First-principles data

With a model fitted to full electron-phonon transport (PBEsol, on bands fitted to HSE06's), we obtain for tetragonal AgZn2GaSe4 (silver zinc gallium selenide) (I-4) (carriers: electrons) a peak directionally averaged thermoelectric power factor for electrons, predicted by a model fit to full matrix elements of 7.8 μW/(cm K²).
Calculations on monoclinic Rb2TlP7 (rubidium thallium phosphide) (Cc) with r2SCAN+rVV10 yield a pressure coefficient of the mean refractive index of 132.79 10⁻³ per GPa, a max. stress optical coefficient (SOC) of 153 per TPa, a max. AOFM for longitudinal acoustic waves of 508.67 10⁻¹⁵ s³/kg and a maximum n⁷p²/(ρv) for Brillouin scattering of 4307.7 10⁻⁹ m² s/kg.